Computed values

Crystal  Symmetry  Case  Theory  Result
LiIrSe2  R-3m  -  BEEF-vdW  atomic volume 19 Å³/atom
Zr2VMo2  #166  on the lattice of Ti2VMo2  HSE06  DOS within ~0.2 eV of EF 0.759 states/eV per atom